Computed values

[DFT (PBE)] orthorhombic WMo2Si6 in C222, neutral V_W, 36-site supercell, all Δμ = 0 relative to the elemental phases (remark: doubtful: it includes the strain energy of another functional's geometry): defect formation energy = 2.36 eV